Computed values

In4Al2P5As (Pm); PBE+D3; atomic volume: 24.5 Å3/atom
BiSb3Se2Te4 (Cm), sheet, 2 layers; HSE06 (remark: doubtful); electron affinity χ: 4.26 eV
LiMnVO4 (Cmcm); PBEsol (remark: not the ground state); formation energy per atom: -2.14 eV atom⁻¹
tetragonal AgGaS₂(110), 10.2 Å film; PBE+D3(BJ); electron affinity χ: 4.36 eV
Ag, (111) slab, about 10 Å thick, with Sn for the outermost Ag; PBE; electron work function: 3.82 eV
Fe3CoPt5Ni3 (P2/m), Al substituting for Fe (next to 2 Co, 4 Ni and 6 Pt), 16.7% Al; PBE; lattice parameter a: 5.308 Å; b lattice parameter: 3.809 Å; unit-cell parameter c: 8.257 Å; ⟨d⟩ from the doped site to its 12 NNs: 2.673 Å; atomic volume change ΔΩ/Ω_0: 0.091 %
SnMoS₂Se₂ (No. 156), neutral Vac(Mo) (site 2 of 2), 36-atom cell, from the pure elements; LDA (remark: doubtful: it includes the strain energy of another functional's geometry); formation energy E_f: 4.60 eV
AlGa₃Te₄, 2D sheet; PBEsol; ΔE_mix vs. isostructural 2D AlTe and 2D GaTe: -5.892 meV per atom
Si₂CGe (No. 160); LDA; density of states within about 0.4 eV of the Fermi energy: 0.115 states/eV per atom
ThSbTe (#129), substitutional Ba impurity at the Th site, 1 in 8; PBEsol (remark: doubtful); density of states within about 0.4 eV of the Fermi energy: 0.392 states/eV per atom
L21 VCo₂Sn(110), 8.4 Å film; PBEsol; net spin moment: 0.23 μB/atom
GeSiO₄(110) (No. 20), 10.0 Å film; PBE (remark: doubtful: it includes the strain energy of another functional's geometry); specific surface energy: 1.09 J/m²
L12 Ni3Pd (Pm-3m); PBE; C11: 255.1 GPa; C12: 148.4 GPa; C44: 109.5 GPa; ν_VRH: 0.306; speed of sound (longitudinal, polycrystalline): 5.504 km/s; S-wave velocity of the polycrystalline material: 2.911 km/s
Ge₂NPO(010) (No. 9), 9.3 Å film; MACE-MPA-0 (machine-learned potential); specific surface energy: 0.69 J/m²
Ge₅Si₃ (No. 156), Sb(Ge) (site 4 of 10), 3.33% Sb; r2SCAN; lattice parameter a: 3.953 Å; unit-cell parameter c: 25.91 Å; ⟨d⟩ from the doped site to its 4 NNs: 2.608 Å; atomic volume change ΔΩ/Ω_0: 1.076 %
GeSi₂C₂Sn(100) (No. 119), 6.9 Å film; r2SCAN+rVV10; electron work function: 4.61 eV